Simulation summary

interstitial H near the interface of GeO2 on Ge(110), 7.7 Å into the Ge from interface 1, bonded to 2 Ge at charge +1, bonded to 1 Ge at charge -1; HISS (remark: one site in one model; shallow levels aren't counted; its depth differs with its charge); charge state of lowest formation energy with E<sub>F</sub> at the germanium valence band edge 1 e; equilibrium charge state at E<sub>F</sub> = E<sub>C</sub> in Ge -1 e
interstitial H near the interface of pseudomorphic Ge on Si(001), 0.0 Å into the Si from interface 1, bonded to 1 Ge + 1 Si at charge +1, bonded to 1 Si at charge -1; HISS (remark: one site in one model; shallow levels aren't counted); charge state of lowest formation energy with E<sub>F</sub> at the germanium valence band edge 1 e; equilibrium charge state at E<sub>F</sub> = E<sub>C</sub> in Ge -1 e
H interstitial near the Ge(001) interface with HfO<sub>2</sub>, 0.2 Å into the amorphous HfO2 from interface 1, the upper (001) face of Ge against HfO2, bonded to 1 O at charge +1, bonded to 1 O at charge -1; HISS (remark: one site in one model; shallow levels aren't counted; includes a wider rearrangement of the stack; the H stays a proton, with its electrons on the stack's own atoms); charge state of lowest formation energy with E<sub>F</sub> at the germanium valence band edge 1 e; equilibrium charge state at E<sub>F</sub> = E<sub>C</sub> in Ge -1 e